Simulation summary

We ran r2SCAN on the Mg_Hf-V_O associate in monoclinic HfO2 (P2_1/c) (O site with 3 Hf ligands, mean bond length 2.08 Å, net spin moment 0 μB when the charge is +2 and 1 μB when it is +1) (remark: one charge is never the lowest (negative U); the host also self-traps holes; such energies were too low in their lab check) and found that its vertical optical ionization energy, hole to the valence band, initial charge state +2 is 3.97 eV.